First-principles data

Al2Cu (P-3m1, #164), +1.5% biaxial strain parallel to (11-20) by revTPSS → density of states within about 0.2 eV of the Fermi level 0.245 states/eV per atom, mean Fermi velocity 10.15 10⁵ m/s
ordered PbGe0.25Sn0.75 (P2, #3), uniaxial strain ε = +1% along [001] by LAK → density of states within about 0.2 eV of the Fermi level 0.141 states/eV per atom
SrSnTi2Se6 (P4/mmm, #123), at p = 6 GPa by GGA-PBEsol (remark: doubtful) → density of states within about 0.2 eV of the Fermi level 0.351 states/eV per atom
LaCu2Si2 (I4/mmm, #139), uniaxial strain ε = +3% along [110] by LDA → density of states within about 0.2 eV of the Fermi level 0.296 states/eV per atom, energy relative to the unstrained cell 6.626 meV/atom, uniaxial stress, positive in tension 4.040 GPa